Relaxed structures from a DFT study of N on As's site at the As core of the 30° Shockley partial in BAs (F-43m)

They can include metastable forms and reference structures, such as a clean host or a free molecule. Learned potentials proposed many of the starting structures, and made any amorphous part.

The defect in the dipole's cell (As287B288N, net moment 0.1 μB), relaxed in r2SCAN:
576
Lattice="18.0959 -16.6167 0.8433 17.1672 16.6167 -0.6945 0 0 13.5337" pbc="T T T"
As 10.551 7.941 -0.267
B 12.525 8.629 -0.169
B 24.259 8.662 -0.21
B 14.556 3.093 -0.055
As 14.515 5.167 -0.114
As 20.396 5.181 -0.093
B 16.474 5.86 -0.092
B 22.336 5.884 -0.138
As 16.462 7.934 -0.105
As 22.321 7.95 -0.147
B 18.419 8.625 -0.101
As 12.546 10.715 -0.147
As 18.433 10.698 -0.077
B 14.523 11.395 -0.086
B 20.388 11.39 -0.1
As 18.503 2.413 -0.02
B 20.44 3.111 -0.047
As 14.576 13.472 -0.015
As 20.429 13.459 -0.049
B 16.551 14.165 0.008
As 16.655 -0.354 0.088
B 12.696 0.32 0.102
B 18.586 0.34 0.066
B 10.922 -2.457 0.234
B 22.654 -2.409 0.223
As 10.741 -0.402 0.182
As 24.711 -5.857 0.38
B 9.017 -5.187 0.418
As 8.998 -3.103 0.415
As 26.689 -3.019 0.421
As 7.091 -5.902 0.5
B 26.684 -5.133 0.471
B 5.212 -2.477 0.585
As 5.432 -0.411 0.726
B 28.71 -2.375 0.774
B 3.481 0.328 0.823
As 34.783 -0.358 0.979
B 32.865 0.352 1.026
As 3.589 2.412 1.01
B 5.596 3.054 1.093
As 28.858 -0.296 1.157
As 5.616 5.153 1.166
B 29.116 3.187 1.298
As 29.139 5.238 1.327
B 7.588 5.847 1.32
B 25.25 5.922 1.443
As 25.237 7.973 1.449
B 9.567 8.657 1.389
As 9.539 2.26 1.498
As 27.182 2.524 1.488
As 11.53 5.126 1.494
As 23.32 5.199 1.54
As 13.505 7.928 1.538
As 21.431 2.422 1.645
B 11.543 3.018 1.562
B 23.358 3.13 1.582
As 17.466 5.175 1.608
B 13.506 5.839 1.556
B 19.416 5.87 1.598
As 19.401 7.943 1.586
B 15.475 8.62 1.581
B 21.352 8.643 1.556
As 15.495 10.7 1.607
As 21.363 10.718 1.576
B 17.462 11.391 1.623
B 21.527 0.349 1.729
As 15.563 2.408 1.658
B 17.511 3.103 1.657
As 17.513 13.467 1.685
B 19.478 14.159 1.671
B 17.759 -13.477 1.849
As 13.718 -0.362 1.789
As 19.592 -0.35 1.761
As 25.398 -0.295 1.751
B 15.655 0.337 1.761
As 15.799 -14.174 1.859
As 17.803 -11.405 1.911
B 19.767 -10.719 1.929
B 15.866 -7.945 1.947
As 15.847 -5.876 1.935
B 17.795 -5.187 1.923
As 11.894 -3.131 1.94
As 17.747 -3.115 1.873
B 13.822 -2.432 1.879
B 19.693 -2.423 1.87
B 9.426 0.102 1.875
B 13.915 -10.697 1.96
As 13.918 -8.633 1.978
As 19.783 -8.642 1.952
B 21.748 -7.957 1.995
As 21.739 -5.876 1.975
B 11.938 -5.197 1.985
B 23.701 -5.176 2.036
As 23.667 -3.095 1.965
B 25.62 -2.359 2.021
As 25.697 -8.668 2.138
B 10.015 -7.953 2.07
As 9.999 -5.891 2.072
B 8.051 -2.146 2.129
N 8.074 -0.593 2.133
As 27.679 -5.858 2.207
B 6.151 -5.192 2.216
B 27.168 0.571 2.174
As 6.169 -3.111 2.26
B 29.665 -5.195 2.375
B 6.737 0.116 2.38
As 29.709 -3.114 2.451
B 31.713 -2.441 2.526
As 2.453 -0.369 2.486
B 0.511 0.344 2.541
As 31.909 -0.356 2.698
B 30.03 0.349 2.78
As 6.636 2.293 2.771
As 30.084 2.453 2.93
B 28.164 5.937 3.036
B 8.58 3.048 3.094
B 26.208 3.291 3.139
As 8.583 5.14 3.057
As 26.205 5.297 3.132
As 10.555 7.947 3.115
B 10.55 5.85 3.15
B 22.341 5.879 3.243
As 22.322 7.945 3.234
B 12.526 8.634 3.215
B 24.265 8.642 3.169
As 12.545 10.721 3.238
As 12.593 2.384 3.296
As 24.325 2.46 3.277
B 14.552 3.092 3.322
B 20.445 3.107 3.334
As 14.513 5.166 3.267
As 20.4 5.179 3.288
B 16.472 5.859 3.289
As 16.461 7.934 3.276
B 18.418 8.625 3.281
As 18.432 10.698 3.304
B 14.522 11.398 3.3
B 20.386 11.392 3.285
As 20.423 13.462 3.345
B 12.691 0.318 3.446
B 18.598 0.34 3.444
B 24.361 0.369 3.389
As 18.506 2.412 3.36
As 14.573 13.475 3.372
B 16.55 14.166 3.393
As 18.724 -14.182 3.524
B 20.703 -13.494 3.547
As 10.751 -0.407 3.507
As 16.657 -0.352 3.463
As 22.475 -0.337 3.457
B 14.853 -13.465 3.575
As 14.883 -11.396 3.63
As 20.746 -11.418 3.617
B 16.834 -10.709 3.611
As 16.844 -8.637 3.634
B 18.799 -7.95 3.638
As 18.784 -5.877 3.624
B 14.862 -5.187 3.625
B 20.74 -5.189 3.645
As 14.812 -3.118 3.576
As 20.693 -3.115 3.587
B 16.751 -2.424 3.55
B 22.641 -2.408 3.61
B 22.724 -10.744 3.679
As 22.74 -8.654 3.7
As 10.995 -8.627 3.743
B 12.941 -7.943 3.68
As 12.92 -5.88 3.669
B 10.917 -2.458 3.651
B 24.71 -7.958 3.796
As 24.714 -5.859 3.761
B 9.021 -5.201 3.772
As 8.995 -3.128 3.76
As 26.703 -3.034 3.798
As 7.093 -5.914 3.88
B 26.69 -5.14 3.851
B 5.2 -2.467 3.995
B 27.229 0.566 3.999
B 28.737 -2.392 4.135
As 5.415 -0.396 4.084
B 3.463 0.331 4.179
As 34.777 -0.357 4.373
As 28.988 -0.319 4.418
B 32.845 0.35 4.427
As 3.584 2.414 4.382
B 5.59 3.058 4.447
As 5.614 5.158 4.529
B 29.135 3.196 4.643
As 27.213 2.515 4.717
As 29.144 5.242 4.694
B 7.587 5.849 4.7
B 9.566 8.658 4.774
As 9.627 2.362 4.878
B 11.589 3.081 4.948
As 11.557 5.162 4.878
As 23.317 5.199 4.932
B 13.522 5.859 4.94
B 25.249 5.922 4.855
As 13.515 7.939 4.921
As 25.236 7.973 4.852
B 21.341 8.623 4.938
As 25.523 -0.281 5.011
As 15.559 2.407 5.037
As 21.426 2.421 5.036
B 17.509 3.099 5.038
B 23.352 3.132 4.973
As 17.463 5.171 4.989
B 19.412 5.863 4.979
As 19.393 7.932 4.968
B 15.481 8.625 4.964
As 15.498 10.701 4.988
As 21.342 10.686 4.96
B 17.462 11.391 5.005
B 15.652 0.336 5.136
B 21.509 0.348 5.134
As 17.509 13.466 5.068
B 19.468 14.161 5.057
As 15.795 -14.175 5.245
B 17.757 -13.479 5.232
As 13.708 -0.364 5.161
As 19.583 -0.351 5.159
B 9.809 0.309 5.188
As 17.803 -11.405 5.292
B 13.919 -10.694 5.336
B 19.767 -10.719 5.308
As 19.783 -8.641 5.333
B 15.867 -7.945 5.328
As 15.848 -5.876 5.316
B 17.795 -5.187 5.305
As 11.902 -3.142 5.328
As 17.746 -3.115 5.255
As 23.68 -3.083 5.342
B 13.826 -2.433 5.264
B 19.691 -2.423 5.254
As 13.92 -8.632 5.357
B 21.75 -7.955 5.375
As 21.743 -5.872 5.356
B 11.941 -5.204 5.372
B 23.708 -5.169 5.416
B 25.646 -2.346 5.384
As 25.696 -8.667 5.523
B 10.015 -7.955 5.453
As 10.001 -5.895 5.45
B 8.05 -2.542 5.518
As 27.676 -5.856 5.593
B 6.117 -5.249 5.602
As 6.125 -3.201 5.649
As 8.072 -0.551 5.695
B 29.659 -5.19 5.764
As 29.697 -3.103 5.845
B 31.695 -2.434 5.915
As 2.44 -0.364 5.859
B 0.517 0.346 5.913
B 6.297 0.331 5.888
As 31.816 -0.341 6.106
B 29.862 0.385 6.197
As 6.547 2.388 6.174
As 30.034 2.468 6.318
As 8.576 5.135 6.442
B 28.174 5.912 6.413
B 8.571 3.028 6.481
B 26.269 3.118 6.51
As 26.241 5.201 6.507
B 10.551 5.849 6.534
As 10.553 7.947 6.499
B 22.334 5.876 6.628
As 22.316 7.939 6.619
B 12.527 8.633 6.597
B 24.257 8.643 6.556
As 12.546 10.717 6.618
B 24.509 0.38 6.738
As 12.613 2.397 6.685
As 18.501 2.411 6.743
As 24.346 2.44 6.653
B 14.566 3.098 6.709
B 20.438 3.108 6.718
As 14.519 5.172 6.652
As 20.394 5.177 6.672
B 16.477 5.861 6.674
As 16.461 7.935 6.661
B 18.417 8.622 6.665
As 18.426 10.695 6.689
B 14.523 11.396 6.679
B 20.379 11.383 6.67
As 14.573 13.473 6.749
As 20.41 13.456 6.727
As 16.654 -0.355 6.843
As 22.553 -0.339 6.818
B 18.586 0.338 6.826
B 16.547 14.166 6.771
As 18.724 -14.18 6.903
B 20.699 -13.488 6.923
B 16.754 -2.427 6.933
As 10.816 -0.392 6.93
B 12.746 0.327 6.855
B 14.83 -13.471 6.96
As 14.874 -11.399 7.013
As 20.744 -11.414 6.997
B 16.83 -10.712 6.993
As 16.842 -8.638 7.016
B 18.799 -7.951 7.02
As 18.785 -5.876 7.006
B 14.864 -5.192 7.006
B 20.743 -5.187 7.027
As 14.818 -3.123 6.958
As 20.699 -3.11 6.967
B 10.921 -2.463 7.023
B 22.654 -2.409 6.989
B 22.722 -10.741 7.055
As 22.739 -8.651 7.08
As 10.997 -8.65 7.121
B 12.942 -7.955 7.062
As 12.924 -5.892 7.051
As 24.711 -5.856 7.146
B 24.709 -7.955 7.179
B 9.034 -5.256 7.181
B 26.684 -5.132 7.237
As 9.019 -3.212 7.188
As 26.689 -3.019 7.188
As 7.086 -5.928 7.269
B 5.19 -2.475 7.379
B 28.711 -2.375 7.54
As 5.273 -0.383 7.52
B 3.374 0.342 7.588
As 34.78 -0.356 7.733
B 32.863 0.352 7.783
As 3.555 2.428 7.773
B 5.553 3.11 7.848
As 28.86 -0.295 7.922
As 5.598 5.187 7.924
B 29.116 3.189 8.063
As 29.138 5.24 8.092
B 7.582 5.852 8.086
B 25.25 5.911 8.209
As 25.239 7.958 8.215
B 9.567 8.659 8.156
As 9.622 2.35 8.269
As 27.182 2.524 8.254
B 11.592 3.078 8.332
B 23.356 3.126 8.349
As 11.556 5.161 8.262
As 23.318 5.193 8.307
B 13.522 5.859 8.324
As 13.513 7.94 8.306
B 15.479 8.626 8.348
B 21.339 8.617 8.324
As 21.337 10.679 8.345
As 15.57 2.409 8.424
As 21.429 2.419 8.411
B 17.514 3.101 8.424
As 17.465 5.172 8.375
B 19.412 5.861 8.365
As 19.392 7.93 8.353
As 15.493 10.703 8.374
B 17.456 11.391 8.39
B 19.454 14.16 8.442
As 13.758 -0.364 8.549
As 19.589 -0.352 8.526
As 25.398 -0.295 8.518
B 15.68 0.337 8.522
B 21.525 0.347 8.495
As 17.498 13.466 8.453
As 15.797 -14.173 8.621
B 17.756 -13.476 8.609
As 17.748 -3.115 8.638
B 13.839 -2.435 8.644
B 19.694 -2.424 8.635
B 9.811 0.296 8.62
As 17.802 -11.404 8.674
B 13.916 -10.698 8.726
B 19.765 -10.717 8.69
As 13.919 -8.636 8.744
As 19.782 -8.641 8.716
B 15.866 -7.947 8.713
As 15.848 -5.878 8.7
As 21.739 -5.876 8.739
B 11.947 -5.215 8.75
B 17.796 -5.188 8.689
As 11.914 -3.147 8.706
As 23.666 -3.094 8.731
B 10.025 -7.986 8.833
B 21.747 -7.957 8.757
As 10.02 -5.944 8.836
B 23.701 -5.175 8.802
B 25.621 -2.359 8.788
As 25.696 -8.664 8.906
B 8.046 -2.576 8.919
B 27.169 0.571 8.941
As 27.679 -5.856 8.974
B 6.112 -5.261 8.986
As 6.115 -3.211 9.033
B 29.665 -5.194 9.142
As 29.709 -3.113 9.218
As 8.038 -0.565 9.231
B 6.23 0.33 9.226
B 31.713 -2.441 9.292
As 2.385 -0.362 9.26
B 0.469 0.348 9.31
As 31.913 -0.355 9.463
B 30.033 0.35 9.546
As 6.53 2.391 9.545
As 30.084 2.455 9.697
As 8.572 5.135 9.825
B 28.166 5.932 9.807
B 8.568 3.028 9.863
B 26.208 3.289 9.907
As 26.205 5.294 9.901
B 10.55 5.849 9.918
As 10.552 7.948 9.884
B 24.264 8.62 9.937
As 24.324 2.459 10.045
As 14.521 5.173 10.036
B 22.339 5.871 10.011
As 16.462 7.935 10.044
As 22.319 7.932 10.002
B 12.526 8.634 9.983
B 18.417 8.623 10.049
As 12.544 10.721 10.006
As 12.622 2.398 10.067
As 18.506 2.41 10.129
B 14.57 3.101 10.092
B 20.444 3.104 10.103
As 20.398 5.174 10.056
B 16.477 5.862 10.057
As 18.425 10.695 10.072
B 14.521 11.398 10.069
B 20.377 11.382 10.052
As 14.569 13.475 10.142
As 20.404 13.453 10.107
As 16.661 -0.354 10.236
As 22.473 -0.338 10.225
B 12.793 0.328 10.225
B 18.6 0.339 10.214
B 24.36 0.368 10.157
B 16.544 14.166 10.164
As 18.706 -14.178 10.292
B 14.854 -13.466 10.342
B 20.681 -13.481 10.315
As 14.821 -3.121 10.345
B 16.757 -2.426 10.318
As 10.901 -0.388 10.294
As 14.883 -11.396 10.398
As 20.736 -11.408 10.384
B 16.835 -10.71 10.378
B 22.712 -10.728 10.448
As 16.844 -8.638 10.401
B 18.799 -7.951 10.405
B 12.944 -7.949 10.448
As 12.926 -5.888 10.438
As 18.784 -5.878 10.391
B 14.866 -5.19 10.392
B 20.74 -5.191 10.413
As 20.692 -3.116 10.354
B 10.938 -2.474 10.4
B 22.64 -2.409 10.377
As 10.998 -8.636 10.518
As 22.735 -8.644 10.468
As 24.713 -5.857 10.529
As 9.05 -3.281 10.541
B 24.708 -7.955 10.564
As 7.094 -5.947 10.646
B 9.053 -5.303 10.55
B 26.69 -5.14 10.619
As 26.703 -3.033 10.565
B 5.177 -2.475 10.752
B 27.231 0.565 10.767
B 28.738 -2.392 10.903
As 5.234 -0.375 10.883
B 3.351 0.348 10.973
As 34.769 -0.357 11.153
As 28.991 -0.319 11.185
B 32.84 0.35 11.203
As 3.55 2.43 11.156
B 5.551 3.105 11.229
As 5.596 5.183 11.308
B 29.135 3.195 11.414
As 27.214 2.515 11.486
As 29.145 5.242 11.466
B 7.58 5.849 11.471
B 9.565 8.657 11.543
As 9.639 2.357 11.647
As 11.559 5.163 11.644
B 25.249 5.921 11.626
As 25.237 7.97 11.626
B 11.597 3.083 11.713
B 23.352 3.131 11.741
As 23.317 5.199 11.701
B 13.523 5.86 11.707
B 19.413 5.863 11.747
As 13.515 7.939 11.689
As 19.394 7.932 11.736
B 15.481 8.625 11.732
B 21.342 8.622 11.705
As 21.344 10.685 11.723
As 25.524 -0.281 11.779
As 15.564 2.407 11.811
As 21.426 2.421 11.805
B 17.511 3.1 11.808
As 17.464 5.172 11.759
As 15.498 10.701 11.757
B 17.462 11.39 11.775
As 17.508 13.465 11.837
B 19.466 14.161 11.826
As 8.085 -0.565 11.857
As 19.583 -0.351 11.93
B 9.894 0.303 11.943
B 15.663 0.336 11.92
B 21.509 0.347 11.903
As 15.793 -14.174 12.017
B 17.754 -13.478 12.005
As 17.746 -3.116 12.025
B 13.835 -2.436 12.03
B 19.691 -2.424 12.023
As 13.728 -0.365 11.956
As 17.801 -11.405 12.063
B 13.92 -10.694 12.106
B 19.765 -10.718 12.081
As 13.921 -8.633 12.128
As 19.782 -8.641 12.103
B 21.749 -7.955 12.147
B 15.867 -7.945 12.097
As 15.848 -5.877 12.085
As 21.742 -5.872 12.126
B 11.945 -5.209 12.138
B 17.795 -5.188 12.074
As 11.914 -3.145 12.093
As 23.679 -3.083 12.11
B 10.019 -7.964 12.238
As 10.009 -5.909 12.247
B 23.708 -5.169 12.184
B 8.07 -2.562 12.212
B 25.645 -2.346 12.151
As 25.694 -8.666 12.29
As 27.675 -5.856 12.362
B 6.12 -5.252 12.356
As 6.134 -3.204 12.39
B 29.658 -5.19 12.532
B 6.354 0.305 12.539
As 29.696 -3.103 12.614
B 31.695 -2.434 12.685
As 2.431 -0.365 12.662
B 0.511 0.346 12.707
As 31.816 -0.342 12.88
As 6.552 2.37 12.905
B 29.862 0.384 12.968
As 30.035 2.467 13.087
B 8.559 3.014 13.242
As 8.572 5.125 13.206
B 28.174 5.913 13.188
B 26.269 3.119 13.279
As 26.241 5.203 13.277
B 10.545 5.84 13.3
As 24.347 2.441 13.421
B 24.51 0.38 13.506
As 12.599 2.386 13.455
As 22.554 -0.338 13.586
As 18.723 -14.18 13.681
B 14.83 -13.472 13.731
B 20.699 -13.487 13.708
As 14.815 -3.121 13.73
As 20.699 -3.111 13.736
B 16.752 -2.426 13.703
As 14.875 -11.399 13.783
As 20.744 -11.414 13.773
B 16.83 -10.712 13.763
B 22.721 -10.743 13.84
As 16.842 -8.638 13.785
B 12.941 -7.951 13.832
B 18.799 -7.951 13.79
As 12.922 -5.886 13.823
As 18.785 -5.876 13.775
B 14.863 -5.191 13.777
B 20.743 -5.186 13.796
As 22.739 -8.653 13.857
As 10.997 -8.647 13.901
B 24.709 -7.956 13.948
